Calculated properties

Task: estimate the r2SCAN+SOC result for 6-MnP4 (P-1) (remark: The undoped crystal's own electrons and holes change the coefficient by 10 μV/K or more up to 10¹⁸ per cm³ at 600 K and up to 10¹⁹ at 900 K, and the second set's often at heavier doping and lower temperature too. Those values hang on the gap, and on giving electrons and holes the same relaxation time. r2SCAN usually makes a gap too narrow).
Answer: Seebeck coefficient S of the undoped material at room temperature 255 uV/K and Seebeck coefficient S of the undoped material at 600 K 104 uV/K

Q: What does r2SCAN+SOC give for holes in Ag4HgGe2S7 (Cc) (remark: The undoped crystal's own electrons and holes change the coefficient by 10 μV/K or more up to 10¹⁹ per cm³ at 900 K, and the second set's often at heavier doping and lower temperature too. Those values hang on the gap, and on giving electrons and holes the same relaxation time. r2SCAN usually makes a gap too narrow. HSE06 gives these bands a gap of 1.62 eV)?
A: The Seebeck coefficient α for a doping density of 1e+18/cm³ at 900 K is 10 uV/K.